Simulation summary

HSE06 hybrid DFT run on Ba3SrNb2O9 (space group P-3m1), scandium at the barium position (12-fold site), 1 out of 9 (remark: doubtful) finished: net spin magnetisation per cell = 0.500 μB, maximum local spin moment = 0.063 μB
r2SCAN meta-GGA run on Ca4Al6O13 (space group I-43m), Ti substituting for Ca, 1 in 8 finished: calculated widest band gap in the vicinity of the Fermi level = 4.423 eV, calculated gap between the highest occupied and lowest unoccupied levels = 0.040 eV
AM05 run on TlSe-type InGaSe2, tin at the gallium position, 1 out of 8 finished: density of states N(E) averaged over approximately EF ± 0.4 eV = 0.081 states/eV per atom
DFT (PBEsol) run on Mn2ZrGe2, slab cut parallel to the (100) plane, approximately 8 Å thick, indexed in the ordered unit cell, with Ti on the outermost Mn sites finished: vacuum work function = 4.6 eV
HSE12 run on RuCo2Al3 (space group P4/mmm), (110) surface, 8.2 Å film finished: calculated energy gap = 0.0 eV
OFR2 run on SrAu4Sb (space group F-43m), neutral strontium-on-antimony antisite, 24 atoms per supercell finished: density of states N(E) averaged over approximately EF ± 0.4 eV = 0.251 states/eV per atom
DFT-LDA run on BaCuSn2 (space group Cmcm), (001) surface, 6.9 Å thick film (remark: doubtful: it includes the strain energy of another functional's geometry) finished: E_surf = 0.9 J m⁻²
AM05 run on SrScAgTe3 (space group P21/m), (100) surface, 16.2 Å film (remark: doubtful: it includes the strain energy of another functional's geometry) finished: E_surf = 0.5 J m⁻²